Computed values

GGA-PBEsol predicts that CaCdF$_{4}$ (space group #12) has a lattice constant a of 12.68 Å, a lattice constant b of 3.822 Å, a lattice constant c of 6.634 Å, a density of 4.795 g/cm³, a mean distance to the nearest neighbour of 2.340 Å and a β of the conventional cell of 100.1 °.